First-principles data

Calculations on a random O atom in amorphous In-Ga-Zn oxide (In:Ga:Zn = 1:3:6) (defect-free) with r2SCAN with half a core hole (remark: such values missed their lab check; a learned potential made the glass) yield an onset energy of oxygen K-shell absorption (0.25 Mb crossing, 1 eV spectral broadening, calibrated with the measured ZnO peak, average of the 9 atoms with bonds to 1 Ga and 2 Zn) of 532.18 eV, an onset energy of oxygen K-shell absorption (0.25 Mb crossing, 1 eV spectral broadening, calibrated with the measured ZnO peak, average of the 9 atoms with bonds to 1 Ga and 3 Zn) of 532.49 eV, an onset energy of oxygen K-shell absorption (0.25 Mb crossing, 1 eV spectral broadening, calibrated with the measured ZnO peak, average of the 3 atoms with bonds to 1 In and 2 Ga) of 532.58 eV, a site-averaged O K-edge XANES onset energy (6 sites with 1 In, 1 Ga, and 1 Zn nearest neighbors, 0.25 Mb cross-section criterion, 1 eV broadening, energy scale aligned with the measured ZnO peak) of 531.95 eV, a site-averaged O K-edge XANES onset energy (7 sites with 1 In, 1 Ga, and 2 Zn nearest neighbors, 0.25 Mb cross-section criterion, 1 eV broadening, energy scale aligned with the measured ZnO peak) of 531.98 eV and an onset energy of oxygen K-shell absorption (0.25 Mb crossing, 1 eV spectral broadening, calibrated with the measured ZnO peak, average of the 3 atoms with bonds to 1 In and 2 Zn) of 531.44 eV.